Calculated properties

Task: estimate the RPBE//rev-vdW-DF2 result for an adsorbed Cl atom on Si-terminated tetragonal WSi2(112) in the presence of preadsorbed F (12.1 atoms nm⁻²) (surface cell area 1.24 nm²) (remark: the same calculation in rev-vdW-DF2 missed its lab check on clean surfaces; the surface itself rearranges; the layer rearranges into a higher form than its reference, and a lower one may exist; the layer has a lower arrangement that the search missed; the search may have missed a lower arrangement of the layer; may include a further rebuilding of the surface).
Answer: adsorption energy (negative if bound) -2.43 eV and change in adsorption energy from the clean surface (positive if weaker) 1.06 eV